First-principles data

h-boron nitride (P63/mmc), defect pair of carbon on the boron site and a boron vacancy defect, at the measured lattice, charge 0, spin 1, about Cs symmetry, nucleus: N with 2 B at 1.40 Å, with the most spin by r2SCAN on HSE06 geometries (remark: not fully relaxed; in a test radical the isotropic part was over 25% off the all-electron value) → ¹⁴N Fermi contact hyperfine constant 53.2 MHz, dipolar hyperfine coupling T of ¹⁴N (A∥ = A_iso + 2T) 19.5 MHz
hydroxylated m-HfO2(-111) with 2.3 terminal and 2.3 bridging OH groups per nm², band of the rock of CH3 bonded to C (mixed with the twist of CH2 bonded to C and Zn; the lower in wavenumber of 2 such; 2 modes per cell) at the reacting site after the step O-H* + ZnEt2 → O-ZnEt* + C2H6, 1.3 nm² per periodic cell by rev-vdW-DF2 (remark: not checked against measurements; the product may have lower forms) → IR band intensity per simulation cell (electric field along the surface normal) 1.2 km/mol
O vacancy near the interface of orthorhombic Hf0.5Zr0.5O2(100) on amorphous Al2O3, 0.1 Å into the amorphous Al2O3 from interface 2, at a site bonded to 2 Al + 1 Hf + 1 Zr, Fermi level at the VBM of orthorhombic Hf0.5Zr0.5O2, against O2 molecules by hybrid DFT (HSE06) (remark: one site in one model; a broken-symmetry spin state; not checked against measurements) → E_form(q = -2) 16.11 eV
clean Co(0001) single-crystal surface, ordered monolayer of the phosphonic acid C11H26NO3P (R-PO(OH)2 → RPO3H* + ½ H2, R = 11-aminoundecyl) by optB88-vdW on rev-vdW-DF2 geometries (remark: this kind of calculation missed its lab check) → optimal packing density among 3.17, 3.81 and 4.76 (lowest energy per molecule) 4.76 molecules/nm²
InSb (F-43m) with Se on 1.56% of the Sb sites (2.3×10²⁰ cm⁻³), periodic array of neutral dopants, at the undoped r2SCAN+rVV10 lattice, no spin-orbit coupling by TASK on r2SCAN geometries (remark: not checked against measurements) → band velocity renormalization v/v_undoped at the Fermi surface (corrected for Brillouin-zone folding) 0.98, band-unfolding weight on the Fermi surface 96 %, Se-projected weight of the band at EF 1.6 %, site-projected band weight at the Fermi surface (replaced atom, before doping) 0.8 %
cubic Y2O3 (Ia-3), Ni on Y's site, on the Y site with 6 O neighbours at a mean 2.28 Å, net spin 1 μB at charge 0 and 2 μB at charge -1 by hybrid DFT (HSE06) (remark: the host also self-traps holes; from an extrapolated curve; such barriers missed their lab check, and real ones can be far lower) → classical barrier for hole capture at charge state -1 (configuration-coordinate diagram) 0.01 eV, Marcus barrier height for hole trapping at the defect with charge -1 0.00 eV
reaction Ru(cyclo[CCHCHCHCH])* → Ru* + cyclo[CCHCHCHCH]* on Ru/Si-terminated CsCl-type RuSi(110) precovered with 14.4 Si per nm², slab cell with a surface area of 0.97 nm² by rev-vdW-DF2 (remark: this method missed its lab check on clean surfaces' barriers; the surface itself rearranges; the layer rearranges into a higher form than its reference, and a lower one may exist; only an estimate, as no saddle converged) → activation barrier for the back reaction starting from separately adsorbed products 2.00 eV
α-cristobalite SiO2(101) surface with 4.9 single silanol groups per nm², band of the Zr-O stretch of OH bonded to Zr (one mode per cell) at the reacting site after the step Zr-O-H* + Hf(NMe2)4 → Zr-O-Hf(NMe2)3* + HNMe2 (earlier: ZrCl4 binds at O-H and loses Cl as HCl, then H2O replaces the grafted group's Cl with OH, releasing HCl (three times)), 1.6 nm² per periodic cell by rev-vdW-DF2 (remark: such values missed their lab check in r2SCAN+rVV10; the product may have lower forms; less sure, as it couples to atoms that were held) → ν̃_harm 610 cm^-1
otherwise H-covered Si(001)-2×1, reaction SiH3* → SiH* + H2(g) (elimination from an adsorbed fragment; the group's H leaves with one of its own H atoms) at the two atoms of one dimer (Si-SiH3 and Si-H), 2.36 nm² cell by ωB97M-V//r2SCAN+rVV10 with a CCSD(T) cluster correction (remark: not checked against measurements) → activation barrier, largest rise from a minimum to a saddle 2.29 eV, reverse activation energy, taken as the largest rise from a minimum to a saddle point 0.17 eV
amorphous In-Zn-O with In:Zn = 1:3, Zn atom (neighbours O at 1.94, 1.96 and 2.10 Å; H at 1.57 Å; nearest metal Zn at 2.82 Å; 1.57 Å from the defect) at an O vacancy with one H 4.1 Å away (charge -1; as H on metal; the missing O was bonded to 1 In and 3 Zn; the metals nearest to the vacant site are In at 1.4 Å, Zn at 1.8 Å, Zn at 2.1 Å, Zn at 2.7 Å and Zn at 3.3 Å) by LAK on r2SCAN geometries (remark: such values missed their lab check; a learned potential made the glass; it may ionize in a larger cell; metals trap two of the electrons, and in HSE06 such forms are almost never as stable as charge +1; the sign means little, as η is near 1) → nuclear quadrupole coupling constant C_Q of ⁶⁷Zn 26.6 MHz, ηQ 1
Ga3AlP4 (P-43m), chromium on the gallium site, ordered alloy by hybrid DFT (HSE06) (remark: this method missed its lab check on levels) → PL FWHM (300 K, electron capture, initial charge 0) 0.26 eV
the gas-phase ligand exchange NiCl2 + SiH3N(CH3)2 → Ni(N(CH3)2)Cl + SiH3Cl by ωB97X-D3(BJ) → triplet-path activation entropy from the free reactants (298 K, 1 bar) -167.4 J/(mol K), zero-point vibrational energy (ZPVE) contribution to the enthalpy of activation from the isolated reactants on the triplet surface 4.3 kJ/mol
W (Pm-3n), I trapped at a vacancy, the lowest of the inequivalent W sites, vacancies in equilibrium, under 1 bar of I2, if no compound forms by r2SCAN+rVV10 on rescaled r2SCAN geometries (remark: not checked against measurements) → base-10 logarithm of the solid solubility of iodine at 100 °C in atoms per matrix atom -71.4, base-10 logarithm of the solid solubility of iodine at 400 °C in atoms per matrix atom -41.7, base-10 logarithm of the solid solubility of iodine at 800 °C in atoms per matrix atom -27.8
transition state of the gas-phase abstraction Ru(cymene)(chd) + OH → Ru(cyclo[C(CH(CH2)(CH3))CHCHC(CH3)CHCH])(chd) + H2O, doublet path; chd: 1,3-cyclohexadiene, cymene: p-cymene by ωB97X-D3(BJ) → imaginary-mode wavenumber (magnitude) 869 cm^-1, Hirshfeld charge of the first reactant fragment 0.11 e, net unpaired spin population on the atoms from the first reactant 0.37
Ru (elemental ruthenium) (P63/mmc), ordered alloy with In substituting for 1 of 16 Ru atoms, cell formula Ru15In, SG P-6m2, charge 0 by RPBE → mean a-axis lattice parameter in terms of the host cell 2.757 Å, mean c lattice constant per host cell 4.368 Å
NbSi2 (P6222), free-standing 0.43 nm thick (10-11) film, 11 atomic layers, both faces Si-terminated and cut 0.67 Å above the next Si layer, 300 K, current along [11-2-3] by DFT (r2SCAN) (remark: not checked against measurements; the relaxation wasn't fully converged; magnetic here, unlike the bulk, perhaps spuriously; functionals differ widely on its moments; very sensitive to the Fermi level) → width-normalized ballistic conductance at ΔEF = -0.2 eV 2.09 G₀/nm, width-normalized ballistic conductance at ΔEF = -0.1 eV 1.29 G₀/nm, width-normalized ballistic conductance at ΔEF = +0.1 eV 1.83 G₀/nm, width-normalized ballistic conductance at ΔEF = +0.2 eV 1.98 G₀/nm
TiAl3 (I4/mmm), Os migration by the vacancy mechanism, starting from Os on Al's site and a vacancy of Al, whose lowest pair has Os moved to Ti's site by optB86b-vdW on r2SCAN geometries (remark: not checked against measurements; activation energies built on it missed their lab check) → activation energy for migration within the (001) plane 1.48 eV, upper-bound activation energy for migration in three dimensions 1.86 eV, energy of the highest solute–vacancy exchange transition state above the lowest-energy solute–vacancy pair 1.48 eV
ZrO2:(Sr,Nb) in the polar Pca2₁ phase, on 6.25% and 12.5% of cation sites respectively, 0 GPa, one Zr26Nb4Sr2O64 quasirandom supercell, lowest of the unconstrained ferroelectric switching paths found, 32 formula units by DFT (PBEsol) (remark: not checked against measurements) → transition-state energy for polarization switching, relative to the initial polar state 13.5 meV per formula unit
2H-aluminium nitride, chromium on the aluminum site, net spin moment: 1 μB for charge +2, 2 μB for charge +1 by HISS → ΔQ (+2/+1) 0.85 amu^½ Å, ΔR_max between charge states +2 and +1 0.08 Å
V3Si (trivanadium silicide) (Pm-3n), random vacancies on the Si sublattice, starting from ferromagnetic order, with defects on 25% of silicon positions, or 6.2 out of 100 sites in the crystal by r2SCAN on PBEsol geometries (remark: some moments ended antiparallel, which may not be the lowest order; many defects may have changed form on relaxing; this functional tends to overestimate metals' moments) → mean absolute value of the on-site magnetic moments mi 0.06 μB, largest absolute magnetic moment on any atom 1.48 μB
TiSi2 (titanium disilicide) (Cmcm), vacancy-mediated rhodium diffusion, on the Si site, paired with a V_Si, axes a < c < b by RPBE on r2SCAN geometries (remark: not checked against measurements; activation energies built on it missed their lab check) → activation energy for migration within the (010) plane 1.12 eV, upper-bound activation energy for migration in three dimensions 2.35 eV, energy of the highest solute–vacancy exchange transition state above the lowest-energy solute–vacancy pair 1.12 eV
polar orthorhombic (Pca21) ZrO2 with Sc on 3.12% of the cation sites and H on 1.56% of the anion sites, relaxed lattice parameters and positions (zero stress), one Zr31ScO63H SQS, no configurational averaging by DFT-LDA (remark: not checked against measurements) → a-axis lattice constant 5.207 Å, b-axis lattice parameter 5.014 Å, cell parameter c 5.032 Å
HfB2 (P6/mmm), Pt migration by the vacancy mechanism, on Hf's site, paired with a vacancy of Hf by RPBE on r2SCAN geometries (remark: not checked against measurements; an upper bound; activation energies built on it missed their lab check) → activation energy for migration within the (001) plane 4.65 eV, upper-bound activation energy for migration in three dimensions 8.11 eV, energy of the highest solute–vacancy exchange transition state above the lowest-energy solute–vacancy pair 1.01 eV
In2O3 in the amorphous state, In atom (bonded to 6 O at 2.10 to 2.36 Å), pristine, quenched model 5 by r2SCAN with semicore states (remark: such values missed their lab check, which had only other elements; a learned potential made the glass) → ¹¹⁵In quadrupolar coupling constant C_Q 266 MHz
monoclinic zirconium(IV) oxide, defect pair of nitrogen on the oxygen site and tantalum on the zirconium site, charge -1, spin 1/2, on the O site with 4 Zr at a mean 2.21 Å, about C1 symmetry, nucleus: N with 1 Ta at 2.11 Å and 3 Zr at 2.12 to 2.19 Å, part of the defect, 2.11 Å from the atom with the most spin by hybrid DFT (HSE06) → smallest-magnitude principal value of the ¹⁴N hyperfine tensor -1.67 MHz, intermediate-magnitude principal value of the ¹⁴N hyperfine tensor -4.51 MHz, A(¹⁴N) principal value (largest in magnitude) -5.62 MHz, core polarisation term of the ¹⁴N isotropic HFCC 0.55 MHz
β-Si3N4(0001) with 6.0 NH2/nm² and 6.0 NH/nm², band of the twist of NH2 bonded to Hf and Si (mixed with the rock of NH2 bonded to Hf and Si; the 3rd highest in wavenumber of 3 such; one mode per cell) at the reacting site after the step N-H* + HfBr4 → N-HfBr3* + HBr, 1.5 nm² per periodic cell by r2SCAN+rVV10 (remark: such values missed their lab check in r2SCAN+rVV10; the product may have lower forms; less sure, as it couples to atoms that were held) → ν̃_harm 707 cm^-1, harmonic frequency ω of the deuterated analog (D for H) 527 cm^-1
amorphous Ga-Zn-O with Ga:Zn = 2:1, Ga atom (bonded to 4 O; 2.53 Å from the defect) at interstitial H (charge -1; as H on metal; nearest metals Ga at 1.6 Å, Ga at 2.0 Å, Ga at 2.5 Å, Ga at 3.1 Å and Zn at 3.4 Å) by LAK on r2SCAN geometries (remark: such values missed their lab check; a learned potential made the glass; usually not the lowest form at this charge; the sign means little, as η is near 1) → nuclear quadrupole coupling constant C_Q of ⁷¹Ga 13.0 MHz
uncovered (110) face of molybdenum, band of the antisymmetric C-H stretch of CH3 bonded to C (2 modes per cell) at the reacting site after the step EtSH → SEt* + H* (EtSH dissociates at a bond to H), 1.1 nm² per periodic cell by r2SCAN+rVV10 (remark: not checked against measurements; the product may have lower forms) → IR band intensity per simulation cell (electric field along the surface normal) 7.2 km/mol
Y2Si2O7 in the amorphous state, one He atom, guest in the most stable position of one cell, its centre 2.57 Å from the nearest atom of the empty glass, nearest guest–host pair He–O at 2.59 Å by r2SCAN+rVV10 (remark: not checked against measurements; a learned potential made the glass) → solution energy E_sol (gas-phase reference, negative = bound) 0.05 eV, ZPE correction to E_sol 0.04 eV
rutile titanium(IV) oxide, osmium on the titanium site, charge +3, spin 1/2, about D2h symmetry, nucleus: O with 3 Ti at 1.93 to 2.00 Å, 3.5 Å from the atom with the most spin, mean of 4 alike by r2SCAN on HSE06 geometries → integrated spin magnetization in the atom's Voronoi volume 0.003 electrons
HfZrO4 (hafnium zirconate) (Cmmm), copper on the zirconium site by hybrid DFT (HSE06) → nearest-neighbor Cu-O distance (charge state +3) 1.84 Å, off-centre displacement of the Cu atom at charge +3 0.38 Å, nearest-neighbor Cu-O distance (charge state +2) 1.86 Å, off-centre displacement of the Cu atom at charge +2 0.37 Å, nearest-neighbor Cu-O distance (charge state 0) 1.95 Å, off-centre displacement of the Cu atom at charge 0 0.11 Å
Cu substituting for Sc at the coincidence interface of Al3Sc(111) with Ta-terminated WC-type TaN(0001), Γ = 1/0.87 atoms/nm², 1:4 interface supercell, twisted by 0°, TaN lattice strained -1.6% and -1.6% by DFT (r2SCAN) (remark: this method missed its lab check; an idealized interface, with no sites tried inside the TaN; the host has moments that may be an artifact; the conductor would break within itself first) → effect of solute on work of separation, per solute atom, Rice-Wang (positive = cohesion-enhancing, negative = embrittling), Al3Sc-side fracture surface carrying the solute 0.08 eV, W_sep(segregated) − W_sep(clean) per unit area, solute on the Al3Sc fracture surface 0.01 J/m2